Simulation summary

compound & space group & functional & remark & CBM effective mass [m_e] \\
\hline
CdBe4S2Se3 & R3m & GGA-PBEsol & - & 0.38 \\
Br$_2$ClI$_3$Li$_6$ & P1 & r²SCAN & - & 0.40 \\
AsBa$_2$LaO$_6$ & Fm-3m & r²SCAN & - & 0.56 \\
CoCs$_2$FS$_2$ & P-3m1 & HSE06 & - & 0.84 \\
La$_2$O$_5$Sr$_3$Te & P4/mmm & GGA-PBEsol & - & 0.30 \\
InS$_2$Sc & P6$_3$/mmc & r²SCAN & - & 0.41 \\
Cd4ZnS4Se & R3m & rev-vdW-DF2 & - & 0.10 \\
Sr2CuAgP2 & P-6m2 & r²SCAN & doubtful: the gap is so narrow that the bands may be inverted & 0.69 \\
cristobalite-like GeSe$_2$ & I-42d & WC & - & 0.51 \\
Ga4SeS3 & Cm & LDA & - & 0.16 \\
AlAs$_2$Ga$_2$Sb & Cm & LDA & - & 0.05 \\
Na$_3$O$_8$P$_2$Y & C2/m & mTASK & - & 2.28 \\